First-principles data

## tetragonal MgY<sub>2</sub>Ni (P4/mmm)
LDA results
electronic DOS in a window of about ±0.4 eV centered on the Fermi energy: 0.823 states/eV per atom

## inverse perovskite Yb<sub>3</sub>PbO, Sc<sub>Yb</sub>, with 16.7% scandium
HSEsol+SOC results
electronic DOS in a window of about ±0.4 eV centered on the Fermi energy: 0.346 states/eV per atom

## Pt2Si (P31m), Cr substituting for Si (9-fold site), 1 in 9
PBEsol results
electronic DOS in a window of about ±0.4 eV centered on the Fermi energy: 0.379 states/eV per atom
spin polarization near E<sub>F</sub>: 39.57 %
total spin magnetic moment of the cell: 2.249 Bohr magnetons
maximum atom-resolved spin moment: 2.287 Bohr magnetons

## orthorhombic Sr<sub>2</sub>AuZn<sub>3</sub> (Fmmm), Ga<sub>Zn</sub> (site 2 of 2), 1 out of 18
PBEsol results
electronic DOS in a window of about ±0.4 eV centered on the Fermi energy: 0.602 states/eV per atom

## L12 Mn<sub>3</sub>Pt
AM05 results
electronic DOS in a window of about ±0.4 eV centered on the Fermi energy: 1.278 states/eV per atom
spin polarization near E<sub>F</sub>: -27.71 %
maximum atom-resolved spin moment: 3.575 Bohr magnetons
experiment: ordered moment 3 μB (Cu3Au type, for Mn, 77 K, atomically ordered)

## tetragonal NbV<sub>3</sub>Ir<sub>4</sub> (I4/mmm)
BEEF-vdW results
electronic DOS in a window of about ±0.4 eV centered on the Fermi energy: 1.063 states/eV per atom

## monoclinic MgPt<sub>7</sub>Sb<sub>2</sub>P<sub>2</sub> (C2/m), Ge<sub>Sb</sub>, 1 out of 8
PBEsol results
electronic DOS in a window of about ±0.4 eV centered on the Fermi energy: 0.391 states/eV per atom

## cubic Sc<sub>4</sub>Os<sub>7</sub>Ge<sub>6</sub> (Im-3m), Ta<sub>Sc</sub>, 1 out of 8
PBEsol results
electronic DOS in a window of about ±0.4 eV centered on the Fermi energy: 0.646 states/eV per atom

## monoclinic Y<sub>4</sub>ScSe<sub>7</sub> (Cm), neutral V<sub>Y</sub> (site 2 of 4), 36 atoms per supercell
PBEsol results
electronic DOS in a window of about ±0.4 eV centered on the Fermi energy: 0.025 states/eV per atom

## rhombohedral Pt<sub>2</sub>Te<sub>3</sub> (R-3m)
rVV10 results
electronic DOS in a window of about ±0.4 eV centered on the Fermi energy: 0.374 states/eV per atom

## monoclinic Ta<sub>4</sub>V<sub>4</sub>Pd (Cm)
r2SCAN results
electronic DOS in a window of about ±0.4 eV centered on the Fermi energy: 0.978 states/eV per atom
alloy formation enthalpy from the I4/mmm parent compounds Ta<sub>8</sub>Pd and V<sub>8</sub>Pd: 29.26 meV/atom

## Ir2Si (Pnma), Cu substituting for Si, 25% Cu
HSE06 results
electronic DOS in a window of about ±0.4 eV centered on the Fermi energy: 0.366 states/eV per atom